Computed values

| Crystal | System | Method | Remark | Initial-state Zn 1s binding-energy shift (relative to its element's mean in the defect-free film) [eV] | Initial-state Zn 1s binding-energy shift (relative to the same atom without the defect) [eV] |
|---|---|---|---|---|---|
| amorphous In-Ga-Zn oxide (In:Ga:Zn = 4:2:3) | Zn atom (bonded to 4 O; 3.94 Å from the defect) at an O vacancy (charge 0; the missing O was bonded to 2 In and 2 Ga; nearest metals Ga at 1.5 Å, Ga at 1.9 Å, In at 2.4 Å, In at 2.5 Å and Zn at 3.5 Å) | DFT-r2SCAN | not checked against measurements; a learned potential made the glass; it may ionize in a larger cell; with the core hole its sign may differ | -0.02 | 0.15 |
| In-Ga-Zn oxide (amorphous, 1:3:6 metal atomic ratio) | Zn atom (bonded to 4 O; 3.76 Å from the defect) (the lower in shift of 2 such) at an O vacancy (charge 0; the missing O was bonded to 1 In, 1 Ga and 2 Zn; nearest metals Ga at 1.7 Å, Zn at 1.7 Å, Zn at 1.9 Å, In at 2.8 Å and Ga at 3.5 Å) | DFT-r2SCAN | not checked against measurements; a learned potential made the glass; with the core hole its sign may differ | -0.15 | -0.07 |
| amorphous oxide of In and Zn in the atomic ratio 1:1 | Zn atom (bonded to 4 O; 3.26 Å from the defect) at an O vacancy (charge +2; the missing O was bonded to 2 In and 1 Zn; nearest metals In at 2.0 Å, In at 2.1 Å, Zn at 2.8 Å, Zn at 3.3 Å and Zn at 3.5 Å) | DFT-r2SCAN | not checked against measurements; a learned potential made the glass; without the cell's charged background, about 0.2 eV higher per unit of positive charge; with the core hole its sign may differ | 0.16 | 0.11 |
| amorphous oxide of In and Zn in the atomic ratio 1:5 | Zn atom (bonded to 4 O; 3.69 Å from the defect) at an O vacancy holding two H (charge +2; as one H on metal and a hydroxyl; the missing O was bonded to 3 In; nearest metals In at 2.1 Å, In at 2.2 Å, In at 2.9 Å, Zn at 3.5 Å and In at 3.6 Å) | DFT-r2SCAN | not checked against measurements; a learned potential made the glass; without the cell's charged background, about 0.2 eV higher per unit of positive charge; with the core hole its sign may differ | 0.34 | 0.12 |
| In-Ga-Zn oxide (amorphous, 1:3:2 metal atomic ratio) | Zn atom (bonded to 4 O; 3.59 Å from the defect) at an O vacancy holding one H (charge -1; as H on metal; the missing O was bonded to 1 In, 1 Ga and 2 Zn; nearest metals Ga at 1.5 Å, Zn at 1.9 Å, Zn at 2.6 Å, In at 2.7 Å and Ga at 3.6 Å) | DFT-r2SCAN | not checked against measurements; a learned potential made the glass; it may ionize in a larger cell; metals trap two of the electrons, and in HSE06 such forms are almost never as stable as charge +1; without the cell's charged background, about 0.2 eV higher per unit of positive charge; with the core hole its sign may differ | 0.11 | -0.04 |
| amorphous InGaZnO4 | Zn atom (bonded to 4 O; 3.31 Å from the defect) at an O vacancy (charge 0; the missing O was bonded to 2 Ga and 1 Zn; nearest metals In at 2.1 Å, Zn at 2.1 Å, Ga at 2.2 Å, Ga at 2.9 Å and In at 3.2 Å) | DFT-r2SCAN | not checked against measurements; a learned potential made the glass; with the core hole its sign may differ | 0.10 | 0.14 |
| In-Ga-Zn oxide (amorphous, 1:1:2 metal atomic ratio) | Zn atom (bonded to 4 O; 2.48 Å from the defect) at interstitial H (charge -1; as H on metal; nearest metals Zn at 1.7 Å, In at 2.0 Å, Zn at 2.5 Å, Ga at 3.1 Å and Zn at 3.1 Å) | DFT-r2SCAN | not checked against measurements; a learned potential made the glass; usually not the lowest form at this charge; without the cell's charged background, about 0.2 eV higher per unit of positive charge; with the core hole its sign may differ | -0.16 | -0.04 |
| In-Ga-Zn oxide (amorphous, 1:2:1 metal atomic ratio) | Zn atom (bonded to 4 O; 2.49 Å from the defect) at an O vacancy holding two H (charge +2; as one H on metal and a hydroxyl; the missing O was bonded to 1 In, 2 Ga and 1 Zn; nearest metals Zn at 1.8 Å, In at 2.0 Å, Ga at 2.4 Å, Ga at 2.8 Å and Ga at 3.2 Å) | DFT-r2SCAN | not checked against measurements; a learned potential made the glass; includes a lasting rearrangement of the glass; without the cell's charged background, about 0.2 eV higher per unit of positive charge; with the core hole its sign may differ | 0.51 | 0.50 |
| In-Ga-Zn oxide (amorphous, 3:1:1 metal atomic ratio) | Zn atom (bonded to 5 O; 2.81 Å from the defect) at interstitial H (charge +1; as a hydroxyl; nearest metals In at 2.4 Å, In at 2.8 Å, Zn at 2.8 Å, In at 2.8 Å and In at 2.9 Å) | DFT-r2SCAN | not checked against measurements; a learned potential made the glass; without the cell's charged background, about 0.2 eV higher per unit of positive charge; with the core hole its sign may differ | 0.09 | -0.06 |
| In-Ga-Zn oxide (amorphous, 5:1:6 metal atomic ratio) | Zn atom (bonded to 4 O; 3.44 Å from the defect) at an O vacancy holding one H (charge -1; as H on metal; the missing O was bonded to 2 In and 2 Zn; nearest metals In at 1.6 Å, In at 1.9 Å, In at 2.5 Å, Zn at 2.5 Å and Zn at 2.8 Å) | DFT-r2SCAN | not checked against measurements; a learned potential made the glass; it may ionize in a larger cell; metals trap two of the electrons, and in HSE06 such forms are almost never as stable as charge +1; includes a lasting rearrangement of the glass; without the cell's charged background, about 0.2 eV higher per unit of positive charge; with the core hole its sign may differ | 0.03 | -0.02 |
| amorphous oxide of In and Zn in the atomic ratio 1:3 | Zn atom (bonded to 4 O; 2.73 Å from the defect) at interstitial H (charge +1; as a hydroxyl; nearest metals Zn at 2.3 Å, Zn at 2.3 Å, Zn at 2.5 Å, Zn at 2.5 Å and In at 2.6 Å) | DFT-r2SCAN | not checked against measurements; a learned potential made the glass; without the cell's charged background, about 0.2 eV higher per unit of positive charge; with the core hole its sign may differ | -0.25 | -0.04 |
| In-Ga-Zn oxide (amorphous, 2:1:1 metal atomic ratio) | Zn atom (neighbours O at 1.91, 1.93 and 1.99 Å; H at 1.66 Å; nearest metal Zn at 2.74 Å; 1.66 Å from the defect) at an O vacancy holding one H (charge -1; as H on metal; the missing O was bonded to 2 In and 2 Zn; nearest metals Zn at 1.5 Å, Zn at 2.1 Å, In at 2.5 Å, In at 2.5 Å and In at 2.9 Å) | DFT-r2SCAN | not checked against measurements; a learned potential made the glass; it may ionize in a larger cell; metals trap two of the electrons, and in HSE06 such forms are almost never as stable as charge +1; includes a lasting rearrangement of the glass; without the cell's charged background, about 0.2 eV higher per unit of positive charge; with the core hole its sign may differ | 0.30 | 0.40 |